Simulation summary

Task: estimate the DFT (r2SCAN) result for D022 TaPt₃.
Answer: enthalpy of formation -0.76 eV per atom